DFT results

According to hybrid DFT (HSE06), the (0 0 1) surface of IrNi$_{2}$ (space group I4/mmm, No. 139) (20.6 Å thick film) has a calculated energy gap of 0.00 eV.

At the DFT (r2SCAN) level, the (10$\bar{1}$0) surface of PtAu (space group P6$_{3}$/mmc, No. 194) (7.3 Å thick film) shows a calculated energy gap of 0.00 eV. In the lab, bulk Au0.5Pt0.5 (alloy) shows a band gap of 0 eV (metallic, no gap).

At the HISS level, Zr3Ta2AlC2 (space group P3m1) shows a calculated energy gap of 0.00 eV.

At the DFT (r2SCAN) level, the (101) surface of Ba5Mg4In4 (space group C2/m) (9.4 Å film) shows a calculated energy gap of 0.00 eV.

At the HISS level, the (1 1 0) surface of Mg$_{3}$Pd$_{2}$In (space group P4/mmm, No. 123) (4.4 Å thick film) shows a calculated energy gap of 0.00 eV.

According to RS-DDH, ScCuSe$_{2}$ (space group P3m1, No. 156) has a calculated energy gap of 1.41 eV.

According to DFT (r2SCAN), the (11$\bar{2}$0) surface of AuGaS$_{2}$ (space group R$\bar{3}$m, No. 166) (7.2 Å thick film) has a calculated energy gap of 2.30 eV.

According to N12-SX, the (100) surface of TbOCl (space group P4/nmm) (3.9 Å film) has a calculated energy gap of 5.54 eV.

At the HSE12s level, the (110) surface of VAgAl2 (space group P4/mmm) (9.7 Å film) shows a calculated energy gap of 0.00 eV.

According to OFR2, Ca$_{4}$Zn$_{3}$Cu$_{3}$Al$_{2}$ (space group Pm, No. 6) has a calculated energy gap of 0.00 eV.

At the HISS level, La$_{2}$Mn$_{2}$CGe$_{2}$ (space group C2/m, No. 12) shows a calculated energy gap of 0.00 eV.

According to hybrid DFT (HSE06), the (0 1 0) surface of Y$_{6}$N$_{5}$F (space group C2/m, No. 12) (5.2 Å thick film) has a calculated energy gap of 0.00 eV.

According to DFT (PBEsol), the (010) surface of Fe5Zn (space group Cmmm) (5.9 Å film) has a calculated energy gap of 0.00 eV.

At the DFT (PBEsol) level, the (101) surface of Sr2PdIn2Sn4 (space group I4/mmm) (17.0 Å film) shows a calculated energy gap of 0.00 eV.

According to hybrid DFT (HSE06), the (11$\bar{2}$0) surface of V$_{2}$RhC (space group P6$_{3}$/mmc, No. 194) (5.7 Å thick film) has a calculated energy gap of 0.00 eV.

According to rVV10, a sheet of Ti2CF2 (space group P-3m1) (1 layer) has a calculated energy gap of 0.00 eV.